Computed values

When an In atom (neighbours O at 2.05, 2.06, 2.12, 2.16 and 2.20 Å; nearest metal Zn at 3.10 Å; 5.12 Å from the defect) at an O vacancy (charge +1; the missing O was bonded to 1 Ga and 2 Zn; nearest metals Ga at 1.5 Å, Zn at 1.8 Å, Zn at 2.1 Å, Zn at 3.4 Å and Ga at 3.6 Å) in amorphous InGaZnO4 of low density (5.24 g/cm³) is calculated with LAK on r²SCAN geometries (remark: not checked against measurements; a learned potential made the glass; the isotropic part lacks core polarization; this form is never the stable one in HSE06), the ¹¹⁵In isotropic hyperfine coupling constant is 81.0 MHz, the ¹¹⁵In A-tensor principal value (smallest by absolute value) is 78.0 MHz, the ¹¹⁵In hyperfine coupling tensor principal component (intermediate in magnitude) is 79.0 MHz and the ¹¹⁵In HFCC (largest-magnitude principal component) is 86.0 MHz.